First-principles data

Q: What does PBE+D3 give for As substituting for Te in a sheet of Sb2Se2Te (14.3% As) (remark: doubtful: the moment doesn't fit the electron count, so bands are partly filled on this k-mesh)?
A: The total spin magnetic moment of the cell is 0.855 Bohr magnetons and the largest local spin magnetic moment μ_spin is 0.087 Bohr magnetons.

Q: What does rSCAN give for iron incorporated on the gallium sublattice (Fe(Ga)) (site 2 of 2) in Ga3Al2P2As3 [Imm2, no. 44] (dopant: Fe, 6.67%)?
A: The total spin magnetic moment of the cell is 5 Bohr magnetons and the largest local spin magnetic moment μ_spin is 3.437 Bohr magnetons.

Q: What does DFT-PBEsol give for Cl substituting for O (next to 2 Ti) in Pb2ZrTiO6 [Pmm2] (1 in 24) (remark: doubtful)?
A: The total spin magnetic moment of the cell is 0.111 Bohr magnetons and the largest local spin magnetic moment μ_spin is 0.028 Bohr magnetons.

Q: What does SCAN give for a neutral H interstitial in LaYH2O4 [Pm] (32-atom cell)?
A: The total spin magnetic moment of the cell is 1 Bohr magnetons and the largest local spin magnetic moment μ_spin is 0.294 Bohr magnetons.

Task: estimate the DFT-PBEsol result for a neutral Ge vacancy in GeSi2N4 [Cc] (28-atom cell).
Answer: total spin magnetic moment of the cell 4 Bohr magnetons and largest local spin magnetic moment μ_spin 0.463 Bohr magnetons

Task: estimate the DFT-PBEsol result for the neutral fluorine vacancy (V(F)) in fluorite CaF2 (24 atoms per supercell).
Answer: total spin magnetic moment of the cell 1 Bohr magnetons and largest local spin magnetic moment μ_spin 0.028 Bohr magnetons

Task: estimate the r²SCAN+D3(BJ) result for iodine incorporated on the sulfur sublattice (I(S)) in Se3S [P31, no. 144] (site fraction 1/9).
Answer: total spin magnetic moment of the cell 1 Bohr magnetons and largest local spin magnetic moment μ_spin 0.359 Bohr magnetons

Q: What does DFT-PBEsol give for a neutral aluminum self-interstitial (Al(i)) in CsAlO2 [Fd-3m, no. 227] (32 atoms per supercell)?
A: The total spin magnetic moment of the cell is 1 Bohr magnetons and the largest local spin magnetic moment μ_spin is 0.458 Bohr magnetons.

Task: estimate the DFT-PBEsol result for indium incorporated on the germanium sublattice (In(Ge)) in KAgGeF6 [F-43m, no. 216] (site fraction 1/4).
Answer: total spin magnetic moment of the cell 0.999 Bohr magnetons and largest local spin magnetic moment μ_spin 0.225 Bohr magnetons

Q: What does DFT (LDA) give for cadmium incorporated on the gallium sublattice (Cd(Ga)) in 2H-GaS (-2.25% (0001) epitaxial strain, dopant fraction 1/16) (remark: doubtful)?
A: The total spin magnetic moment of the cell is 0.294 Bohr magnetons and the largest local spin magnetic moment μ_spin is 0.027 Bohr magnetons.

Task: estimate the DFT (LDA) result for the neutral magnesium vacancy (V(Mg)) (site 2 of 2) in Mg2TiGeO6 [R3, no. 146] (40 atoms per supercell).
Answer: total spin magnetic moment of the cell 2 Bohr magnetons and largest local spin magnetic moment μ_spin 0.381 Bohr magnetons

Q: What does r²SCAN+D3(BJ)-ATM give for a neutral magnesium-on-titanium antisite defect (Mg(Ti)) in a sheet of MgTiO3 (30 atoms per supercell)?
A: The total spin magnetic moment of the cell is 2 Bohr magnetons and the largest local spin magnetic moment μ_spin is 0.302 Bohr magnetons.

Q: What does DFT-PBEsol give for indium incorporated on the tin sublattice (In(Sn)) (site 2 of 2) in HgZn2Sn3P6 [P-4m2, no. 115] (site fraction 1/6) (remark: doubtful)?
A: The total spin magnetic moment of the cell is 0.000 Bohr magnetons and the largest local spin magnetic moment μ_spin is 0.000 Bohr magnetons.

Q: What does HSE03 give for a neutral hydrogen interstitial defect (H(i)) in Ge3Si [P-1, no. 2] (32 atoms per supercell) (remark: doubtful: differences from other cells or methods may come from unequal k-meshes, smearings or other settings)?
A: The total spin magnetic moment of the cell is 0.000 Bohr magnetons and the largest local spin magnetic moment μ_spin is 0.000 Bohr magnetons.

Q: What does DFT-PBEsol give for a neutral Sc interstitial in cubic Sc2O3 [Ia-3] (40-atom cell) (remark: doubtful)?
A: The total spin magnetic moment of the cell is 0.999 Bohr magnetons.

Task: estimate the DFT-PBEsol result for nitrogen incorporated on the oxygen sublattice (N(O)) (5-fold site) in BaSrTi2O6 [R3m, no. 160] (dopant: N, 16.7%).
Answer: total spin magnetic moment of the cell 1 Bohr magnetons

Q: What does DFT (LDA) give for a neutral molybdenum-on-tellurium antisite defect (Mo(Te)) in Mo2S2SeTe [P3m1, no. 156] (24 atoms per supercell)?
A: The total spin magnetic moment of the cell is 1.996 Bohr magnetons and the largest local spin magnetic moment μ_spin is 1.385 Bohr magnetons.

Q: What does DFT-PBEsol give for a neutral Si vacancy (site 1 of 3) in SiO2 [C2] (24-atom cell)?
A: The total spin magnetic moment of the cell is 4.001 Bohr magnetons.

Task: estimate the SCAN result for C substituting for N (site 2 of 3) in YAl7N8 [Cmmm] (12.5% C) (remark: doubtful: the moment doesn't fit the electron count, so bands are partly filled on this k-mesh).
Answer: total spin magnetic moment of the cell 0.898 Bohr magnetons and largest local spin magnetic moment μ_spin 0.259 Bohr magnetons

Task: estimate the AM05 result for a neutral F interstitial in MgO [Fm-3m] (54-atom cell).
Answer: total spin magnetic moment of the cell 1 Bohr magnetons and largest local spin magnetic moment μ_spin 0.598 Bohr magnetons

Q: What does DFT-PBEsol give for bismuth incorporated on the zinc sublattice (Bi(Zn)) (site 2 of 4) in Zn3S2Se [R3, no. 146] (site fraction 1/12)?
A: The total spin magnetic moment of the cell is 0.926 Bohr magnetons and the largest local spin magnetic moment μ_spin is 0.282 Bohr magnetons.

Task: estimate the DFT-PBEsol result for nitrogen incorporated on the oxygen sublattice (N(O)) (site 1 of 6) in InGa3O6 [Cm, no. 8] (dopant: N, 5.56%).
Answer: total spin magnetic moment of the cell 1 Bohr magnetons and largest local spin magnetic moment μ_spin 0.557 Bohr magnetons

Task: estimate the WC result for arsenic incorporated on the germanium sublattice (As(Ge)) (site 1 of 2) in Si3Ge2Sn [P3m1, no. 156] (dopant: As, 12.5%) (remark: doubtful).
Answer: total spin magnetic moment of the cell 0.002 Bohr magnetons and largest local spin magnetic moment μ_spin 0.000 Bohr magnetons

Task: estimate the PBE+D3 result for the neutral arsenic vacancy (V(As)) (next to 3 Ga and 1 In) in In3Ga2PAs4 [Cm, no. 8] (30 atoms per supercell) (remark: doubtful).
Answer: total spin magnetic moment of the cell 0.284 Bohr magnetons and largest local spin magnetic moment μ_spin 0.058 Bohr magnetons